Calculated properties

amorphous InGaZnO4, O atom (neighbours Ga at 1.87 Å (which has 4 O), Zn at 1.95 Å (4 O), Zn at 2.24 Å (5 O), In at 2.26 Å (6 O); 2.58 Å from the defect) at an O vacancy (charge +2; the missing O was bonded to 1 In, 1 Ga and 2 Zn; nearest metals Zn at 2.2 Å, Zn at 2.4 Å, Ga at 2.5 Å, In at 2.6 Å and Ga at 3.5 Å), 1 eV broadening, energy scale calibrated to ZnO's measured peak | r2SCAN with a full core hole (remark: such values missed their lab check; a learned potential made the glass) | photon energy at which the O K-edge absorption cross section first reaches 0.25 Mb 532.33 eV | O K-edge absorption centroid position in the 528–548 eV window 538.35 eV | energy position of peak 1 of 2 in the O K-edge X-ray absorption near-edge structure 534.1 eV | O K-edge absorption peak energy (2nd of 2 peaks) 545.1 eV
amorphous In-Ga-O with In:Ga = 1:1, O atom (neighbours Ga at 1.82 Å (which has 4 O), Ga at 1.84 Å (4 O), In at 2.24 Å (6 O); 1.98 Å from the defect) at an O vacancy (charge +2; the missing O was bonded to 1 In and 2 Ga; nearest metals Ga at 2.2 Å, Ga at 2.3 Å, In at 2.5 Å, Ga at 2.8 Å and Ga at 3.6 Å), 1 eV broadening, energy scale calibrated to ZnO's measured peak | r2SCAN with half a core hole (remark: such values missed their lab check; a learned potential made the glass) | photon energy at which the O K-edge absorption cross section first reaches 0.25 Mb 532.56 eV | O K-edge absorption centroid position in the 528–548 eV window 539.05 eV | energy position of peak 1 of 2 in the O K-edge X-ray absorption near-edge structure 535.0 eV | O K-edge absorption peak energy (2nd of 2 peaks) 544.2 eV
amorphous In-Ga-O with In:Ga = 1:2, O atom (neighbours In at 2.11 Å (which has 5 O), Ga at 2.14 Å (5 O), In at 2.18 Å (6 O), In at 2.19 Å (5 O)), defect-free, quenched sample 5, 1 eV broadening, energy scale calibrated to ZnO's measured peak | r2SCAN with half a core hole (remark: such values missed their lab check; a learned potential made the glass) | photon energy at which the O K-edge absorption cross section first reaches 0.25 Mb 531.84 eV | O K-edge absorption centroid position in the 528–548 eV window 538.52 eV | energy position of peak 1 of 4 in the O K-edge X-ray absorption near-edge structure 533.2 eV | O K-edge absorption peak energy (2nd of 4 peaks) 536.9 eV | E_peak (O K-edge absorption, peak 3 of 4) 539.3 eV | energy of the 4th of 4 peaks in the oxygen K-edge X-ray absorption spectrum 545.5 eV
amorphous In-Ga oxide (In:Ga = 1:5), O atom (neighbours Ga at 1.86 Å (which has 5 O), Ga at 1.87 Å (4 O), In at 2.22 Å (6 O)), defect-free, quenched sample 6, 1 eV broadening, energy scale calibrated to ZnO's measured peak | LAK with a full core hole on r2SCAN geometries (remark: such values missed their lab check; a learned potential made the glass) | photon energy at which the O K-edge absorption cross section first reaches 0.25 Mb 532.71 eV | O K-edge absorption centroid position in the 528–548 eV window 538.66 eV | energy position of peak 1 of 3 in the O K-edge X-ray absorption near-edge structure 534.5 eV | O K-edge absorption peak energy (2nd of 3 peaks) 537.8 eV | E_peak (O K-edge absorption, peak 3 of 3) 545.3 eV